Cl interstitial in amorphous InGaZnO₄ (cooling rate 270 K/ps), Fermi level at the conduction band edge, relative to ½Cl₂; HSE06 (relaxed in HSE06) (remark: a learned potential made the glass; not checked against measurements); formation energy standard deviation among defect sites, charge -1 0.40 eV